Computed values

r2SCAN meta-GGA gives barium strontium oxide (BaSrO2) (R-3m) a calculated VBM–CBM gap of 3.03 eV.
r2SCAN meta-GGA predicts that B1 neodymium monotelluride (no spin) has a ΔHf of -1.67 eV atom⁻¹. When NdTe (Fm-3m) is measured, the formation enthalpy is -72 kcal/mol (298 K).
r2SCAN meta-GGA predicts that a (211)-oriented surface of Sc-Au-In compound ScAu2In (Fm-3m) has an electron work function of 4.05 eV.
r2SCAN meta-GGA predicts that the Hg-Cd compound HgCd2 (I4/mmm) has a ΔHf of 0.00 eV atom⁻¹.
r2SCAN meta-GGA predicts that a (10-1)-oriented surface of sodium tin oxide (Na4SnO3) (Cc) has a surface energy σ of 0.52 J/m^2.
r²SCAN+rVV10 gives Mg2SnSiAs4 (I-4) a volume of 25.2 Å^3/atom.
HSE06 hybrid DFT predicts that CaGe(BO3)2 (R-3) has a calculated VBM–CBM gap of 6.66 eV.
r2SCAN meta-GGA predicts that monoclinic SrBiO3 has a bulk modulus B of 122 GPa.